Simulation summary

Q: What does GFN1-xTB (tight binding) give for Ga4PN3 (P-43m)?
A: The volume is 15.2 Å³/atom.